SCAN+rVV10 predicts that the (100) facet of FeKAs (space group P4/nmm, No. 129) (film thickness 9.6 Å) (remark: doubtful) has a work function of 2.39 eV.
PBEsol predicts that the (100) facet of Mg$_3$Ge$_2$ (space group P4$_3$2$_1$2, No. 96) (film thickness 8.0 Å) has a surface energy of 0.71 J/m².
SOGGA11 predicts that Be3SeS2 (space group C2/m) has a mean electronic relative permittivity of 4.507 and a long-wavelength refractive index (mean over directions) of 2.123.
HSE06 gives a film, in (100) orientation, of MoV$_6$ (film thickness ~9 Å, {332}-oriented with respect to the parent cubic axes, Ti in place of the outermost V) a density of states within about 0.2 eV of the Fermi level of 1.018 states/eV per atom.
r2SCAN gives a neutral Al-on-In antisite (site 2 of 3) in In3Al2P5 (space group Cm) (30-atom cell, from the pure elements) a formation energy of -0.68 eV.
SCAN+rVV10 predicts that PbBi3Fe3TiO12 (space group P1) (remark: not the ground state) has a largest spin moment on one atom of 4.073 μB.
PET-OMat-S (machine-learned potential) gives Hg$_{Cd}$ in wurtzite CdTe (1 out of 18) a substitution energy of 0.63 eV.
r2SCAN+rVV10 gives neutral Vac$_{Ti}$ in GaTiMg$_2$ (space group P4/mmm, No. 123) (32 atoms per supercell, pure elements as reference) a formation energy of 1.25 eV.
SCAN predicts that Sc$_{Nb}$ (3-fold site) in hexagonal perovskite Nb$_4$Ba$_5$O$_{15}$ (1 out of 4) has a net spin moment of the cell of 2 μB and a largest spin moment on one atom of 0.559 μB.
PBEsol predicts that ordered Na$_{0.75}$Li$_{0.25}$HSe (space group P2, No. 3) (remark: doubtful) has a hole mass (harmonic mean over directions) of 1.278 m_e.
HSE06+D3 gives ordered MoS$_{1.5}$Se$_{0.5}$ (space group Pmc2$_1$, No. 26) a lattice constant a of 3.166 Å, a lattice constant b of 5.477 Å, a lattice constant c of 12.65 Å, a density of 5.558 g/cm³, a mean distance to the nearest neighbour of 2.399 Å and a mean spacing of the layers of 6.324 Å.
HSE06 predicts that a neutral Zn vacancy (site 1 of 3) in Y2Au4Zn5 (space group Fmmm) (33-atom cell, from the pure elements) (remark: doubtful: it includes the strain energy of another functional's geometry) has a formation energy of 1.10 eV.
r2SCAN-L gives TiMo2Ge6 (space group C222) (remark: doubtful: it includes the strain energy of another functional's geometry) a formation energy of -0.12 eV per atom.
r2SCAN gives the (110) surface of TiRu2Ni3Al4 (space group P4mm) (6.3 Å film) a work function of 4.65 eV.
PBEsol predicts that double perovskite NbLa$_2$LiO$_6$ has a bulk modulus of 103 GPa.
rev-vdW-DF2 gives ordered Sc$_3$In$_{0.5}$Ga$_{0.5}$ (space group P4/mmm, No. 123) (remark: doubtful: the average over energy may be far from the value at the Fermi level itself, and can even change the other way) a density of states within about 0.4 eV of the Fermi level of 1.400 states/eV per atom.
HSE06 predicts that Ge substituting for Al in Co3PtAl4 (space group P4/mmm) (1 in 16) has a density of states within about 0.4 eV of the Fermi level of 0.230 states/eV per atom.
LDA predicts that a film, in (010) orientation, of Ni$_5$Si (about 11 Å thick, with cobalt in place of the outermost nickel) has a density of states within about 0.2 eV of the Fermi level of 1.380 states/eV per atom, a spin polarisation near the Fermi level of -51.23 % and a largest spin moment on one atom of 1.464 μB.
optB86b-vdW gives Ta$_{Ca}$ in Al$_3$RhCa$_2$ (space group R-3m, No. 166) (1 out of 8) (remark: doubtful: it includes the strain energy of another functional's geometry) a substitution energy of 1.38 eV.
HSE06 gives the (110) facet of Al$_3$NiMn$_2$ (space group P4/mmm, No. 123) (film thickness 5.9 Å) (remark: doubtful: it includes the strain energy of another functional's geometry) a surface energy of 1.31 J/m².
r2SCAN gives O$_{N}$ (site 4 of 5) in ordered Ta$_{0.2}$Nb$_{0.8}$N (space group Cm, No. 8) (with 20% oxygen) a density of states within about 0.4 eV of the Fermi level of 0.312 states/eV per atom.
DD-r2SCANH gives TlGdS$_2$ (space group R-3m, No. 166) a calculated widest gap near the Fermi level of 2.099 eV, a calculated gap between filled and empty levels of 2.099 eV and a largest spin moment on one atom of 7.022 μB.
PBEsol gives ordered Fe$_3$Ga$_{0.5}$Al$_{0.5}$ (space group P4/mmm, No. 123) a bulk modulus of 184 GPa.
r2SCAN gives the (010) surface of Zr3TiVN5 (space group Imm2) (6.7 Å film) (remark: not the ground state) a net magnetic moment of 0.25 μB per atom.